| Formula | Space group | Case | Method | Result |
|---|---|---|---|---|
| Ir<sub>2</sub>Nb<sub>3</sub>Ta<sub>3</sub> | #155 | - | MACE-MPA-0 (machine-learned potential) | lowest ω<sub>opt</sub>(Γ) (< 0 if imaginary) 73.44 cm-1 |
| MgBe<sub>3</sub>SeTe<sub>3</sub> | #160 | -0.8% uniaxial strain along [0001] | r²SCAN | lowest ω<sub>opt</sub>(Γ) (< 0 if imaginary) 38.43 cm-1 |
| AgCuIn₂Te₄ | I-4 | - | HSE06 | lowest ω<sub>opt</sub>(Γ) (< 0 if imaginary) 41.53 cm-1 |
| MoTiY<sub>2</sub>O<sub>8</sub> | #82 | - | PBEsol | lowest ω<sub>opt</sub>(Γ) (< 0 if imaginary) 96.49 cm-1; relative permittivity ε<sub>r</sub> (electronic contribution, averaged over directions) 5.107; mean long-wavelength refractive index 2.260; n<sub>e</sub> − n<sub>o</sub> -0.075 |
| F | #166 | at 1.5 GPa | r²SCAN+D3(BJ) | lowest ω<sub>opt</sub>(Γ) (< 0 if imaginary) -29.19 cm-1 |
| AuPd<sub>3</sub>Fe<sub>2</sub> | #123 | - | SevenNet-l3i5 (machine-learned potential) | lowest ω<sub>opt</sub>(Γ) (< 0 if imaginary) 29.27 cm-1 |
| Zn<sub>4</sub>Cu<sub>6</sub>VTa | #139 | +3.6% shear strain between [110] and [001] | PBEsol | lowest ω<sub>opt</sub>(Γ) (< 0 if imaginary) 82.68 cm-1 |
| Bi<sub>4</sub>Sn<sub>2</sub>CdBe | #82 | - | PBEsol | lowest ω<sub>opt</sub>(Γ) (< 0 if imaginary) 26.75 cm-1 |